DFT results

- Ba2AgAuSb2 (Pc): r2SCAN+SOC (remark: doubtful: it includes the strain energy of another functional's geometry) energy of mixing from BaAgSb and BaAuSb in the I41md structure 2.343 meV/atom